Q: What does r2SCAN give for YAu₃Al₂ (Cmmm)?
A: The mean atomic volume is 18.8 Å3/atom.

Task: estimate the r2SCAN result for Sc₅HfIn₃ (P6₃/mcm).
Answer: mean atomic volume 22.7 Å3/atom